Q: What does RPBE at r2SCAN's lattice give for Na on Ga's site in β-Ga2O3 (C2/m) (charge -2, at a 6-fold site of Ga, Cs symmetry)?
A: The minimum Na-O bond distance at the defect in the 80-site cell with one k-point is 2.096 Å.